| Crystal | System | Functional | Remark | +3/+2 CTL referenced to the VBM of amorphous InGaZn4O7 [eV] |
|---|---|---|---|---|
| defect complex of N_O and H near the interface of amorphous Al2O3 on amorphous InGaZn4O7 | within non-crystalline InGaZn4O7, 6.4 Å from interface no. 1 | TASK | one site in one model; a metastable level in HSE06; the glass itself may hold the carrier; includes a wider rearrangement of the stack; its depth differs with its charge; the same calculation in HSE06 missed its lab check | 0.31 |